crystal  space group  method  result
NbVWMo3  P21/m  DFT (r2SCAN)  plasma frequency 6.58 eV; rms Fermi velocity ⟨v_F²⟩^(1/2) 7.23 ×10⁵ m/s; ρλ 8.74 ×10⁻¹⁶ Ω m²; minimum plasma frequency 6.24 eV; maximum plasma frequency 7.08 eV; ρλ along the most favorable axis 7.64 ×10⁻¹⁶ Ω m²
NbS2  R-3m  r2SCAN+rVV10  plasma frequency 4.42 eV; rms Fermi velocity ⟨v_F²⟩^(1/2) 4.91 ×10⁵ m/s; ρλ 13.1 ×10⁻¹⁶ Ω m²; minimum plasma frequency 1.36 eV; maximum plasma frequency 5.33 eV; ρλ along the most favorable axis 9.09 ×10⁻¹⁶ Ω m²
Mn2PdTe4  #227  r2SCAN+rVV10  plasma frequency 3.23 eV; rms Fermi velocity ⟨v_F²⟩^(1/2) 5.11 ×10⁵ m/s; ρλ 26.9 ×10⁻¹⁶ Ω m²; transport spin polarisation 38 %
VSnSb  Fddd  DFT (r2SCAN)  plasma frequency 1.90 eV; rms Fermi velocity ⟨v_F²⟩^(1/2) 2.56 ×10⁵ m/s; ρλ 38.1 ×10⁻¹⁶ Ω m²; minimum plasma frequency 1.39 eV; maximum plasma frequency 2.17 eV; ρλ along the most favorable axis 31.7 ×10⁻¹⁶ Ω m²